Computed values

At the RPBE//r²SCAN+rVV10 level, the reaction N-H* + SiH3(NiPr2) → N-SiH3* + HNiPr2 (first ligand exchange) on α-cristobalite SiO2(101) with 4.9 NH2 per nm² (1.63 nm² cell) (remark: r2SCAN+rVV10 missed its lab check on barriers; the surface is metastable, as it has a lower form) shows an E(TS) − E(adsorbed reactants) of 1.27 eV, a ΔE‡ relative to separated reactants of 1.76 eV, a ΔE‡_rev (adsorbed products → TS) of 1.44 eV and an overall energy barrier including desorption (largest rise from any state to a subsequent one) of 1.76 eV.
According to HSE06-D3(BJ)//r²SCAN+rVV10, the etch step (*Si)3Si• + CF3I(g) → (*Si)3SiI + CF3(g) (the dangling bond taking I from CF3I) on Si(111) with a monolayer of H (one on each outermost Si atom) (cell area 1.15 nm²) (remark: this method missed its lab check on barriers; a barrierless path may exist; semilocal DFT tends to lower or remove radicals' barriers) has an E(TS) − E(adsorbed reactants) of 0.41 eV, an E(TS) − E(separated reactants) of 0.01 eV, a ΔE‡_rev (adsorbed products → TS) of 0.99 eV and an overall energy barrier (largest increase from any state to a subsequent one, including desorption) of 0.41 eV.
At the RPBE//r²SCAN+rVV10 level, the etch step (*N)SiF3 + H2(g) → *NH + SiHF3(g) (H2 breaking the last Si-N back bond; once the site has reacted with 2 HF; the site also has a dative bond) on β-phase Si₃N₄ (0001) surface functionalized with NH₂ at 6.0 groups/nm² and NH at 6.0 groups/nm² (cell area 1.50 nm²) (remark: r2SCAN+rVV10 missed its lab check on barriers; the reference surface relaxed to a lower form) shows an E(TS) − E(adsorbed reactants) of 1.91 eV, an E(TS) − E(separated reactants) of 1.94 eV and a ΔE‡_rev (adsorbed products → TS) of 1.83 eV.
At the HSE06-D3(BJ)//r²SCAN+rVV10 level, the reaction AsH3(g) + H* → AsH2* + H2(g) (exchange with a surface group; the two bonds swap partners) at a surface Ge atom on hydrogen-terminated Ge(111) surface (1.25 nm² supercell) (remark: not checked against measurements) shows a surface reaction barrier from the adsorbed reactant, E_act of 1.81 eV, an apparent activation energy (TS relative to the separated reactants) of 1.56 eV, a ΔE‡_rev (adsorbed products) of 2.26 eV and an overall energy barrier including desorption (largest rise from any state to a later one) of 1.81 eV.
According to optB88-vdW//r²SCAN+rVV10, the reaction O-H* + Ru(EtCp)2 → O-Ru(EtCp)* + EtCpH (Ru(EtCp)2 = bis(ethylcyclopentadienyl)ruthenium) on H/O/TiN(111) with a full O layer on the next-layer N sites and an H:O ratio of 1:3, H sitting on O (surface cell area 0.93 nm²) (remark: r2SCAN+rVV10 missed its lab check on barriers; a higher saddle may lie on the way; crowded by its periodic images; the path was followed in a higher electronic state; the saddle covers only part of the step) has an ETS − EIS, with the adsorbed state as initial state (IS) of 2.00 eV and an apparent barrier (transition state vs. separated reactants) of 0.56 eV.
According to rev-vdW-DF2//r²SCAN+rVV10, the reaction O-H* + Ru(EtCp)(NC4H4) → O-Ru(NC4H4)* + EtCpH (Ru(EtCp)(NC4H4) = (ethylcyclopentadienyl)(pyrrolyl)ruthenium) on amorphous MoO₃ with 4.1 OH/nm² (model of the native oxide on Mo) (surface cell area 1.46 nm²) (remark: r2SCAN+rVV10 missed its lab check on barriers; one patch of a glass that a learned potential made) has an ETS − EIS, with the adsorbed state as initial state (IS) of 1.48 eV and an apparent barrier (transition state vs. separated reactants) of 0.17 eV.
At the HSE06-D3(BJ)//r²SCAN+rVV10 level, the reaction SiH2Cl* + H* → SiH2* + HCl(g) (elimination from an adsorbed fragment; the group's Cl leaves with the other site's H) at two bonded surface atoms (Ge-SiH2Cl and Ge-H) on H-covered Si(110) surface, apart from the reacting sites (1.25 nm² supercell) (remark: not checked against measurements; no saddle was found; the path's product lies well above the lowest) shows a reaction barrier of 2.88 eV.
At the PBE0-D3(BJ) on r²SCAN+rVV10 geometries level, the reaction Al-O + H2O → Al-OH + H-O of one molecule with one Al-O bond in amorphous Al3O3N (at one 1.72 Å bond picked as typical, with the attacked Al bonded to 3 O and 1 N, and the leaving O to 3 Al at angles of 109° and 144° to the bond) (remark: barely checked against measurements; a learned potential made the glass; other bonds change too; probably about 0.2 eV too low, to judge by coupled cluster on molecules; the search is unsure in glasses with a metal; includes the molecule's move from another atom, where it may react more easily; the attacked bond doesn't fully break) shows an E_act with respect to the molecule's most favorable state next to the bond of 0.31 eV.
At the r²SCAN+rVV10 level, the reaction O-H* + ZrCl4 → O-ZrCl3* + HCl (first ligand exchange) on hydroxylated monoclinic HfO2(001), with 7.6 bridging OH per nm² (cell area 1.06 nm²) (remark: this method missed its lab check on barriers; a higher saddle may lie on the way; a lower path may exist) shows an E(TS) − E(adsorbed reactants) of 1.25 eV, a ΔE‡ relative to separated reactants of -1.63 eV, a ΔE‡_rev (adsorbed products → TS) of 0.54 eV and an overall energy barrier including desorption (largest rise from any state to a subsequent one) of 1.37 eV.
According to ωB97M-V//r²SCAN+rVV10, the etch step HF(g) → F (on 1 W) + H (on 1 O) (HF splitting its H-F bond, starting over W and O) on bare m-WO₃(001) surface (1.08 nm² supercell) (remark: not checked against measurements) has a forward activation barrier starting from the adsorbed reactant of 0.58 eV, an energy of the transition state relative to the isolated reactants of -0.15 eV and a reverse barrier of 0.40 eV.